DFT results

the gas-phase dissociative electron attachment e⁻ + BH2(NEt2) → BH2⁻ + NEt2 was studied in PBE0-D3(BJ)//ωB97X-D3(BJ) (remark: not checked against measurements; a ground state's spin is unsure), where its thermochemical onset at 0 K equals 5.04 eV. Within r²SCAN-D4//ωB97X-D3(BJ), the gas-phase dissociative ionization e⁻ + ZnMe(hmds) → Zn(hmds) + CH3⁺ + 2 e⁻ (hmds: bis(trimethylsilyl)amido) (remark: not checked against measurements) is found to have a thermochemical onset at 0 K of 13.22 eV. Within B2GP-PLYP-D3(BJ)//ωB97X-D3(BJ), the gas-phase dissociative electron attachment e⁻ + OsS → Os + S⁻ (remark: not checked against measurements; includes a large, rough spin-orbit shift) is found to have a thermochemical onset at 0 K of 2.11 eV. the gas-phase dissociative ionization e⁻ + CH3CHFCH3 → iPr⁺ + F + 2 e⁻ (parent molecule: 2-fluoropropane) was studied in PBE0-D3(BJ)//ωB97X-D3(BJ), where its thermochemical onset at 0 K equals 12.11 eV. Within PBE0-D3(BJ)//ωB97X-D3(BJ), the gas-phase dissociative ionization e⁻ + SeH(iPr) → SeH + iPr⁺ + 2 e⁻ (remark: not checked against measurements) is found to have a thermochemical onset at 0 K of 9.87 eV. Within ωB97M-V//ωB97X-D3(BJ), the gas-phase dissociative electron attachment e⁻ + CH2BrI → CH2I + Br⁻ (remark: not checked against measurements) is found to have a thermochemical onset at 0 K of -0.54 eV. gas-phase negative ion formation via e⁻ + SiCl(OH)3 → Si(OH)3⁻ + Cl was studied in CCSD(T)//ωB97X-D3(BJ) (remark: not checked against measurements), where its thermochemical onset at 0 K equals 3.73 eV. Within r²SCAN-D4//ωB97X-D3(BJ), the gas-phase dissociative ionization e⁻ + GeMe3(CH2tBu) → GeMe2(CH2tBu)⁺ + CH3 + 2 e⁻ (remark: not checked against measurements) is found to have a thermochemical onset at 0 K of 9.19 eV. gas-phase negative ion formation via e⁻ + MoOFCl → MoOF⁻ + Cl was studied in CCSD(T)//ωB97X-D3(BJ) (remark: not checked against measurements; some of this molecule's thresholds have a large triples correction), where its thermochemical onset at 0 K equals 2.92 eV. the gas-phase dissociative ionization e⁻ + InCpMe2 → InCpMe + CH3⁺ + 2 e⁻ was studied in ωB97M-V//ωB97X-D3(BJ) (remark: not checked against measurements), where its thermochemical onset at 0 K equals 12.28 eV. the dissociative (e,2e) reaction of gas-phase CH2FCF3 leading to atomic F and rearranged CF3CH2⁺ (parent molecule: 1,1,1,2-tetrafluoroethane) was studied in ωB97M-V//ωB97X-D3(BJ), where its thermochemical onset at 0 K equals 13.59 eV. Within ωB97M-V//ωB97X-D3(BJ), gas-phase negative ion formation via e⁻ + TiClBr3 → TiBr3⁻ + Cl (remark: not checked against measurements; unsure, as CCSD(T) disagrees) is found to have a thermochemical onset at 0 K of 1.15 eV. Within PBE0-D3(BJ)//ωB97X-D3(BJ), the gas-phase dissociative ionization e⁻ + TaCl4(NHMe) → TaCl4 + NHMe⁺ (rearranged) + 2 e⁻ (remark: not checked against measurements) is found to have a thermochemical onset at 0 K of 9.46 eV. the gas-phase dissociative ionization e⁻ + GeMe3(tBu) → GeMe3⁺ + tBu + 2 e⁻ was studied in r²SCAN-D4//ωB97X-D3(BJ) (remark: not checked against measurements), where its thermochemical onset at 0 K equals 9.09 eV. Within PBE0-D3(BJ)//ωB97X-D3(BJ), dissociative electron capture by gaseous SiF3O to give SiOF2 + F⁻ (remark: not checked against measurements) is found to have a thermochemical onset at 0 K of 0.97 eV. Within B2GP-PLYP-D3(BJ)//ωB97X-D3(BJ), the gas-phase ion-pair formation e⁻ + BH2(OEt) → BH2⁻ + OEt⁺ (rearranged) + e⁻ (remark: not checked against measurements; a ground state's spin is unsure) is found to have a thermochemical onset at 0 K of 12.09 eV.